Calculated properties

Crystal & Symmetry & Case & Method & Remark & Result \\
\hline
MgRh2Zn2 & P4/mbm & - & HSE06 & doubtful: it includes the strain energy of another functional's geometry & heat of formation -0.5 eV per atom \\
Bi2MnNiO6 & P21/c & neutral Ni vacancy, 40-atom cell & PBEsol & - & total spin magnetic moment of the cell 16 μ_B; largest on-site spin moment 2.424 μ_B \\
tetragonal MnCoAl & P4/nmm & - & PBEsol & - & total magnetic moment per atom 0.5 μB per atom \\
Ti3ZnC2 MAX phase & - & Mg-for-Ti substitution (3-fold site), site fraction 1/24 & PBEsol & - & electronic density of states near the Fermi level (within about 0.4 eV) 0.495 states/eV per atom \\